Calculated properties

When one H atom captured in an O vacancy in a-InHfZnO_x (In:Hf:Zn = 3:1:2) (charge 0, with H bonded to In at 1.94 Å, In at 1.97 Å, and 2.72 Å from the nearest O) is calculated with r²SCAN (remark: a learned potential made the glass), the Bader charge on H is -0.51 e. We ran r²SCAN on H_i in a-Sn-Zn-O (Sn:Zn = 1:1) (charge 0, with H bonded to Zn at 1.89 Å, Sn at 1.96 Å, and 2.34 Å from the nearest O) (remark: a learned potential made the glass) and found that its Bader charge on H is -0.18 e.